Task: estimate the PBEsol result for a neutral Ta-on-Nb antisite (site 6 of 6) in TaNb6C3N4 in Cm (42-atom cell).
Answer: mean density of states in a window of roughly ±0.4 eV centred on EF 0.469 states/eV per atom